Calculated properties

- Fe(SCN)2 (C2/m, #12): r²SCAN+rVV10 and HSE06 highest polar longitudinal frequency 2183 cm-1
- Ca2SnS3 (P-3m1, #164): r2SCAN highest polar longitudinal frequency 331 cm-1